Calculated properties

| formula | symmetry | system | method | remark | result | measured |
|---|---|---|---|---|---|---|
| InGa3BP5 | No. 160 | - | HISS | - | calculated smallest direct gap 1.232 eV; hole mass (harmonic mean over directions) 0.301 m_e | - |
| ScGeBiTe4 | No. 160 | - | HSE03 | - | calculated band gap 1.0 eV | - |
| HMnOCl | No. 36 | neutral antisite Mn on the Cl sublattice, cell size N_atoms = 32 | LDA | - | calculated gap between filled and empty levels 0.173 eV | - |
| Gd2O3 | - | (0001)-oriented film, ~12 Å thick, outermost O replaced by S | LAK | - | net magnetic moment 2.8 μB/atom | - |
| B3N2As | I-4m2 | neutral B vacancy (next to 4 N), 30-atom cell, from the pure elements | PET-MAD-S 1.6 (machine-learned potential) | - | formation energy -0.9 eV | - |
| Ni5Ga6 | No. 12 | neutral Ni-site vacancy (site 2 of 3), Ni-rich limit, 33-atom supercell | HSE06 | doubtful: it includes the strain energy of another functional's geometry | formation energy 0.8 eV | - |
| InFe3Ir4O14 | R-3m | - | PET-OMat-S (machine-learned potential) | not the ground state; doubtful: the cell and its end members may not have kept one structure | energy of mixing from In2Ir2O7 and Fe2Ir2O7 in the Fd-3m structure 3.463 meV/atom | - |
| ordered Hf0.25Zr0.25Ti0.5N(11-20) slab | No. 166 | 6.2 Å thick layer | r2SCAN | - | mean distance to the nearest neighbour 2.039 Å; distance between the film's outermost nuclei 4.585 Å; shortest distance between two atoms 1.961 Å | - |
| Sr2FeTaO6 | - | (010)-oriented film, ~11 Å thick, outermost O replaced by S | HISS | doubtful: the result may owe much to the strain of another method's geometry | largest spin moment on one atom 4.231 μB | - |
| ordered Hf0.6Zr0.2Ti0.2Se2 | - | S substitutional on Se (site 2 of 10) in a sheet, 1 of 20 replaced | r2SCAN | - | lattice constant a 3.741 Å; lattice constant b 16.27 Å; height between the outermost atoms 3.221 Å; mean distance from the doped site to its 3 nearest neighbours 2.502 Å; change in area per atom -0.375 % | - |
| TiCoNi2Si2(1 0 0) slab | No. 11 | 11.4 Å thick layer | HSE06 | doubtful: it includes the strain energy of another functional's geometry | surface energy 2.0 J/m2 | - |
| Ta2GaC MAX phase | - | Cr substitutional on Ta, 1 of 16 replaced | r2SCAN | - | substitution energy 1.5 eV | - |
| zinc-blende InP | No. 216 | Y substitutional on In, 1 of 16 replaced | HSE12 | - | calculated widest gap near the Fermi level 1.848 eV; calculated gap between filled and empty levels 1.848 eV | undoped InP (cubic (-43m), F-43m): band gap = 1.35 eV |
| Sc2Ge | P4/nmm | (100) surface, 10.1 Å film | rev-vdW-DF2 | - | work function 3.5 eV | - |
| YNiGeSi(0 0 1) slab | No. 63 | 6.0 Å thick layer | r2SCAN | - | work function 4.2 eV | - |
| alpha-TeO2 | P41212 | - | HSE06 | - | lattice constant a 4.885 Å; lattice constant c 7.724 Å | a = 4.81, c = 7.613 Å (paratellurite, tetragonal) |